Computed values

We ran HSE on interstitial F in amorphous In-Ga-Zn oxide (In:Ga:Zn = 2:1:2) (mean over 4 sites with 1 In + 2 Zn around the defect's anion, Fermi level at the conduction band minimum, against ½F2) (remark: a learned potential made the glass; not checked against measurements) and found that its formation energy of the defect in the -1 charge state is -2.90 eV. We ran optB88-vdW//rev-vdW-DF2 on adsorbed WI$_2$ on Si-terminated tetragonal WSi$_2$(112) (remark: the same calculation in rev-vdW-DF2 missed its lab check; some starts fell apart, so it may be short-lived) and found that its formation energy with W(s), HI(g) and H$_2$(g) as reference states is -2.79 eV. When oxygen vacancy near the a-HfO$_2$/a-InGa$_3$Zn$_2$O$_8$ interface (4.0 Å into the amorphous InGa3Zn2O8 from interface 2, at a site bonded to 1 Ga + 3 In, Fermi level at the VBM of amorphous InGa3Zn2O8, against O2 molecules) is calculated with HISS (remark: one site in one model; includes a wider rearrangement of the stack; not converged with the cell's size; not checked against measurements), the formation energy, charge state 0 is 2.94 eV. We ran HSE06 (relaxed in HSE06) on nitrogen incorporated in place of oxygen in an amorphous In-Zn-O network (In-to-Zn ratio of 1 to 2) (at an O site originally bonded to Zn at 1.96 Å, Zn at 2.03 Å, In at 2.06 Å, In at 2.46 Å, Fermi level at the conduction band minimum, against ½N2 and ½O2) (remark: a learned potential made the glass; not checked against measurements, and a related check on crystals missed; one site in one model) and found that its formation energy of the defect in the 0 charge state is 4.55 eV and its formation energy of the defect in the -1 charge state is 3.86 eV. We ran optB88-vdW//rev-vdW-DF2 on CH2C(CH2)NH2 adsorbed on Mo/N-terminated β-Mo2N(001) (remark: the same calculation in rev-vdW-DF2 missed its lab check; the program warned about an electronic state) and found that its formation energy relative to CH$_4$(g), NH$_3$(g) and H$_2$(g) is 1.14 eV. When ZrCpCl adsorbed on Si-terminated ZrSi2(021) (axes c < a < b) is calculated with RPBE//rev-vdW-DF2 (remark: the same calculation in rev-vdW-DF2 missed its lab check), the ΔE$_{form}$ (ref. Zr(s), CH$_4$(g), HCl(g), H$_2$(g)) is 2.97 eV. We ran HSE06 (relaxed in HSE06) on F on O's site in amorphous In-Zn oxide (In:Zn = 2:1) (at an O site originally bonded to Zn at 1.98 Å, In at 2.12 Å, In at 2.12 Å, In at 2.59 Å, Fermi level at the conduction band minimum, against ½F2 and ½O2) (remark: a learned potential made the glass; not checked against measurements; one site in one model) and found that its formation energy of the defect in the +1 charge state is -1.55 eV. When CHNH on Mo(321) is calculated with RPBE//rev-vdW-DF2 (remark: the same calculation in rev-vdW-DF2 missed its lab check), the formation energy relative to CH$_4$(g), NH$_3$(g) and H$_2$(g) is 0.87 eV.